DFT results

Q: What does HSE give for the vacancy–beryllium complex (VN–BeGa) in wurtzite GaN (net spin 0 μB at charge +2 and 1 μB at charge +1) (remark: one charge is never the lowest (negative U); such barriers missed their lab check, and real ones can be far lower)?
A: The non-radiative electron-capture barrier by Marcus theory, starting from charge state +2 is 0.29 eV, the classical activation energy for hole capture at charge +1, from the CC diagram is 0.01 eV and the hole capture barrier from Marcus theory (initial charge state +1) is 0.01 eV.

Q: What does GGA-PBEsol give for the band of the bend of OH bonded to Si (mixed with the Si-O stretch of OH bonded to Si; motion of the slab's own bonds; 4 modes per cell) at the reacting site before the step La-O-H* + HfCl4 → La-O-HfCl3* + HCl (earlier: LaCp3 binds at O-H and loses Cp as CpH, then H2O replaces the grafted group's Cp with OH, releasing CpH (twice)) on α-cristobalite SiO2(101) surface with 4.9 single silanol groups per nm² (1.6 nm² cell) (remark: such values missed their lab check in r2SCAN+rVV10; other bonds also changed, which the equation doesn't show)?
A: The intensity-weighted band centre (harmonic) is 944 cm-1.

Task: estimate the HSE result for a Si dangling bond (backed by three Si, a centre of the Pb family) with added S near the interface of SiO2 on (001)-oriented Si (structure model 3) (0.9 Å into the Si from interface 1) (remark: one site in one model; the passivant also bonds to other atoms; its rebonding leaves an atom further out short of a bond; this method missed its lab check).
Answer: isotropic hyperfine coupling constant A_iso of the 29Si nucleus with the most spin density, charge state 0 -193.3 MHz

Task: estimate the r²SCAN molecular dynamics result for the recoil ejection of H from the surface of (2×1) Ge(100) dimer surface with OH–dimer–H units, OH consistently on the same side of the row (kick along the outward normal to the H atom, which has 1 H-Ge bond to the surface and lies 0.66 Å below the highest atom, 1.28 nm² cell at 0 K) (remark: not checked against measurements).
Answer: estimated outward kinetic energy of the ejected H atom after a recoil of 3.303 eV 0.08 eV and estimated outward kinetic energy of the ejected H atom after a recoil of 4.707 eV 1.52 eV

Task: estimate the r²SCAN result for an O atom (bonded to 2 Ga and 2 Zn; 3.35 Å from the defect) at an O vacancy holding one H (charge +1; as H on metal; the missing O was bonded to 2 Ga and 1 Zn; nearest metals Ga at 1.6 Å, Ga at 2.0 Å, Zn at 2.5 Å, Zn at 3.1 Å and Zn at 3.3 Å) in a-GaZnO (Ga:Zn = 1:1) (remark: such values missed their lab check; a learned potential made the glass).
Answer: ¹⁷O quadrupolar coupling constant C_Q 3.87 MHz and EFG tensor asymmetry 0.51

Task: estimate the TASK result for Al substituting for Ga near the pseudomorphic Al0.25Ga0.75N/GaN(0001) interface (1.6 Å into the GaN from interface 2, the N face, (000-1), of GaN against Al0.25Ga0.75N, at a site bonded to 4 N) (remark: one site in one model; shallow levels aren't counted).
Answer: charge state with the lowest formation energy at every Fermi level in the GaN gap 0.00 e

Q: What does DD-r²SCAN give for the antimony–arsenic complex (SbSi–AsSi) in Si-I (net spin 0 μB at charge +2 and 1 μB at charge +1) (remark: the pair isn't bound at some charges; such values missed their lab check)?
A: The vertical transition energy for radiative electron capture, initial charge state +2 is 0.38 eV, the Franck-Condon photoionization energy for electron release from charge +1 is 0.54 eV, the vertical transition energy for radiative hole capture, initial charge state +1 is 0.61 eV and the E_abs for hole photoemission to the valence band from q = +2 (vertical) is 0.77 eV.

Task: estimate the r²SCAN+rVV10 result for AlN (wurtzite), Zn content 16.7% and Zr content 16.7% of cation sites ((0001) film at +3% biaxial strain, one quasi-random Al32Zn8Zr8N48 cell, lowest unconstrained path found for polarization reversal in 48 formula units).
Answer: saddle-point volume per cation site 23.39 Å3, c/a (TS) 1.480 and calculated bandgap (at the transition state) 1.96 eV

Q: What does r²SCAN give for an In atom (bonded to 5 O; to 6 O without the defect; 2.66 Å from the defect) at an O vacancy (charge +2; the missing O was bonded to 4 In; nearest metals In at 2.3 Å, In at 2.3 Å, In at 2.5 Å, In at 2.7 Å and Ga at 3.8 Å) in a-InGaO (In:Ga = 2:1) (remark: not checked against measurements; a learned potential made the glass; without the cell's charged background, about 0.2 eV higher per unit of positive charge; with the core hole its sign may differ)?
A: The initial-state In 1s core-level binding energy shift relative to the In average in the defect-free film is 0.00 eV and the In 1s binding energy shift in the initial-state approximation, relative to the same atom without the defect is -0.23 eV.

Q: What does PBEsol on r²SCAN+rVV10 geometries give for a freestanding ZrO2 membrane with (112) faces and 8 cation layers, derived from the tetragonal P42/nmc polymorph (indexed on a 3.6 × 3.6 × 5.2 Å cell, with 3 NH3 taken up on each face per 37 Å² cell) (remark: not checked against measurements; the bare film is only metastable; it may have no barrier to the lower form; only metastable)?
A: The ΔE per adsorbed NH3 with respect to the clean film (negative when adsorption is favored) is -0.976 eV.

Q: What does rev-vdW-DF2 give for Cl-precovered Mo(321) (7.2 Cl per nm²) with adsorbed HCl (1.11 nm² cell) (remark: this method missed its lab check on clean surfaces)?
A: The adsorption energy (negative values indicate binding) is -0.22 eV.

Task: estimate the r²SCAN+rVV10 result for the etch step Cl2(g) → Cl (on 1 Ge) + Cl (on 1 O) (Cl2 breaking its Cl-Cl bond) on GeO2(110) (rutile, P4_2/mnm, clean surface) (1.07 nm² cell) (remark: sensitive to the slab's thickness).
Answer: Δμ⊥ per cell (initial surface → adsorbed products, outward positive) 0.10 e Å

Task: estimate the r²SCAN ΔSCF on r²SCAN+rVV10 geometries result for a Si atom (in C4H12NSi; bonded to N and 2 C, and to C of the surface) of reacted SiMe3(NMe2) (split into C4H12NSi (on C) and CH3 (on C)) on bare diamond(100), with symmetric dimers (2×1) (coverage 0.99 per nm²) (remark: not checked against measurements; other products may be lower).
Answer: chemical shift of the silicon 2p3/2 binding energy relative to Si with one N and 3 C neighbours in N,N-dimethyltrimethylsilylamine vapour 0.53 eV, initial-state Si 2p3/2 core-level shift vs. Si bonded to N and 3 C in gas-phase Me3SiNMe2 2.07 eV and screening contribution to the Si 2p3/2 CLS with respect to Si bonded to N and 3 C in SiMe3(NMe2)(g) -1.54 eV

Q: What does r²SCAN give for Be on Rh's site in Rh (Fm-3m) (remark: not checked against measurements)?
A: The E_sol(Be) vs. bulk Be is -0.40 eV.

Task: estimate the harmonic transition-state theory on r²SCAN+rVV10//rev-vdW-DF2 result for the surface reaction between WF6* and SiH3* giving WF5* and SiH3F* on tungsten (110) (remark: the same calculation in rev-vdW-DF2 missed its lab check on barriers; DFT didn't follow the whole path).
Answer: base-10 logarithm of the per-site reverse rate constant in s⁻¹ at 300 °C and unit coverages -7.7

Task: estimate the HSE result for the vacancy–hafnium complex (VO–HfIn) in bixbyite In2O3 (Ia-3, #206) (on the In site with 6 O neighbours at a mean 2.19 Å, net spin 0 μB at charge +3 and 1 μB at charge +2) (remark: the pair isn't bound at some charges).
Answer: ε(+2/+3) − Ev 2.32 eV and Ec − ε(+2/+3) 0.28 eV